First-principles data

With DFT (r2SCAN), we obtain for diffusion of the pair of substitutional S and a vacancy on Si sites along the Σ3 (112)[1-10] symmetric tilt grain boundary in fluorite CoSi2 (remark: not checked against measurements) a segregation energy relative to the same defect in bulk CoSi₂ (negative = favourable) of -0.90 eV.